{"formula": "(101)-oriented α-cristobalite SiO2 with 4.9 single surface silanol groups per square nanometer", "case": "etch step (*CH2)2(*O)SiF + HF(g) → (*CH2)2SiF2 + *OH (HF breaking the Si-O back bond; CH2 in place of two of the site's O neighbours), 1.63 nm² surface cell", "xc": "transition-state theory on HSE06-D3(BJ)//r2SCAN+rVV10 with a ωB97M-V cluster correction", "remark": "r2SCAN+rVV10 missed its lab check on barriers", "log10 of the rate of crossing the barrier in s⁻¹ (from the gas at 1 Torr, per free site, 25 °C)": -18.6, "log10 of the rate of crossing the barrier in s⁻¹ (from the gas at 1 Torr, per free site, 250 °C)": -9.6, "log10 of the rate of crossing the barrier in s⁻¹ (from the gas at 1 Torr, per free site, 600 °C)": -4.8, "log10 of the rate constant of crossing the barrier in s⁻¹ (from the adsorbed state, 25 °C)": -18.4, "log10 of the rate constant of crossing the barrier in s⁻¹ (from the adsorbed state, 250 °C)": -5.3, "log10 of the rate constant of crossing the barrier in s⁻¹ (from the adsorbed state, 600 °C)": 1.7}
{"formula": "diffusion of the Al vacancy along the Σ9 (221)[1-10] symmetric tilt grain boundary in CsCl-type NiAl", "xc": "RPBE", "remark": "not checked against measurements", "migration barrier (along [1-10]) [eV]": 1.23, "migration barrier (along [11-4]) [eV]": 1.47, "migration barrier in the easiest direction minus the bulk's [eV]": -0.41, "migration barrier in the easiest direction minus the bulk's, plus the segregation energy [eV]": -0.68}
{"formula": "non-crystalline InGaZnO4 with 6.9 surface OH groups per square nanometer", "case": "reaction O-H* + Hf(NMe2)4 → O-Hf(NMe2)3* + HNMe2 (Hf(NMe2)4 = tetrakis(dimethylamido)hafnium), 1.16 nm² surface unit cell, gas-phase pressure of 10 Pa", "xc": "transition-state theory on HSE06-D3(BJ)//r2SCAN+rVV10", "remark": "r2SCAN+rVV10 missed its lab check on sticking probabilities; a lower path may exist; a lower, reacted state exists; one patch of a glass that a learned potential made; the slab has a lower form", "log10 of the net rate per site in s⁻¹, ignoring competing reactions (150 °C)": 4.1, "log10 of the net rate per site in s⁻¹, ignoring competing reactions (250 °C)": 4.1, "log10 of the net rate per site in s⁻¹, ignoring competing reactions (350 °C)": 4.0, "log10 of the net rate per site in s⁻¹, ignoring competing reactions (450 °C)": 4.0}
{"formula": "one N2 molecule on free-standing monolayer 1H-MoS2 with one Mo vacancy", "case": "activated complex for permeation", "xc": "r2SCAN+rVV10", "remark": "the gas bonds to the opening on its way, and may stay there", "distance of its centre of mass from the sheet's mid-plane [Å]": 0.02, "lateral distance of its centre of mass from the defect's centre [Å]": 0.59, "acute angle between the molecule's axis and the sheet's normal [degrees]": 90, "Bader charge of the molecule [e]": -0.35, "shortest distance from the molecule's N to the sheet's Mo [Å]": 2.11, "N-N bond length in the molecule [Å]": 1.117}
{"formula": "CH3C overlayer on Mo(111)", "case": "surface cell area 1.2 nm²", "xc": "optB88-vdW//rev-vdW-DF2", "remark": "a forced packing, past saturation", "mean formation energy per adsorbate (11.6 per nm², against CH4(g) and H2(g)) [eV]": 2.08}
{"formula": "hydroxyl-terminated α-Al2O3(0001) (15.3 μ-OH/nm²)", "case": "band of the O-H stretch of hydrogen-bonded OH bonded to two Al (the 2nd highest in wavenumber of 3 such; 3 modes per cell) at the reacting site after the step O-H* + MoF6 → O-MoF5* + HF, cell area 1.4 nm²", "xc": "rev-vdW-DF2", "remark": "the product may have lower forms", "mean length of the stretching bonds [Å]": 0.973}
{"formula": "gaseous [Cu(iPr-amd)]2", "case": "name: (N,N'-diisopropylacetamidinato)copper dimer", "xc": "binary-encounter-Bethe (BEB) theory on Hartree-Fock orbitals with an ωB97M-V threshold", "remark": "not checked against measurements; its ionization threshold is unsure; Hartree-Fock's electronic state may differ from DFT's", "electron-impact ionization rate coefficient (Maxwellian electrons, kT = 2 eV) [m³/s]": 1.5e-15, "electron-impact ionization rate coefficient (Maxwellian electrons, kT = 3 eV) [m³/s]": 9.7e-15, "electron-impact ionization rate coefficient (Maxwellian electrons, kT = 5 eV) [m³/s]": 6e-14, "electron-impact ionization rate coefficient (Maxwellian electrons, kT = 10 eV) [m³/s]": 3.2e-13}
{"formula": "*CH2CCH2 → *CH2CCH + *H over Ru(10-11)", "xc": "rev-vdW-DF2", "C-H distance in the transition state (breaking bond) [Å]": 1.55, "magnitude of the transition state's imaginary frequency (rigid slab) [cm-1]": 777, "net Bader charge on the adsorbate in the transition state [e]": -0.61, "zero-point correction to the forward barrier [eV]": -0.06}
{"formula": "Cu", "sg": "#225", "case": "free-standing 0.76 nm thick (110) film, thickness: 6 atomic layers, top-side adsorbate: ordered Cl at 5.5 atoms/nm², temperature: 300 K, transport direction: [1-10]", "xc": "PBEsol on rescaled r2SCAN geometries", "remark": "not checked against measurements", "ballistic conductance per width [G₀/nm]": 8.00, "ballistic conductance per cross-sectional area [×10¹⁵ S/m²]": 0.820, "ratio to the bulk's ballistic conductance per area": 0.693, "ratio to the bulk's conductivity (at the same constant relaxation time)": 0.530, "ratio to the clean film's ballistic conductance (along the same crystal direction)": 0.609}
{"formula": "Ta((CH3)3CN)(HN(CH3)2)(N(CH3)2)2(NH2) adsorbed on N-terminated ε-TaN(10-11)", "xc": "rev-vdW-DF2", "shortest bond from adsorbate Ta to surface N [Å]": 2.31, "shortest bond from adsorbate Ta to surface Ta [Å]": 3.01, "shortest bond from adsorbate H to surface Ta [Å]": 2.23, "shortest bond from adsorbate N to surface Ta [Å]": 2.17, "longest C-C bond length within the adsorbate [Å]": 1.56, "longest Ta-N bond length within the adsorbate [Å]": 2.64}
{"formula": "W2C", "sg": "#162", "case": "Si diffusing by the vacancy mechanism, occupying the W lattice site, associated with a missing W atom", "xc": "DFT-r2SCAN", "Bader charge of Si (in the lowest state) [e]": 0.82, "magnetic moment of Si (in the lowest state) [μB]": 0.0, "relaxation volume (in the lowest state) [Å³]": -3.9, "shortest Si-C distance (in the lowest state) [Å]": 1.90, "shortest Si-W distance (in the lowest state) [Å]": 2.46}
{"formula": "clean RuAl(110) slab", "case": "surface Al atom (bonded to 6 Ru and 3 Al, and to Co of the adsorbate; level with the adsorbate-free surface's top heavy atom) beside intact adsorbed CoCp(CO)2, 1.00 nm⁻² coverage", "xc": "r2SCAN ΔSCF on r2SCAN+rVV10 geometries", "remark": "its lab check passed, but had no case like this", "core-level Al 2p3/2 binding-energy shift (relative to the substrate's own line) [eV]": 0.18, "initial-state part of the Al 2p3/2 shift (relative to the substrate's own line) [eV]": 0.32, "final-state (screening) part of the Al 2p3/2 shift (relative to the substrate's own line) [eV]": -0.14}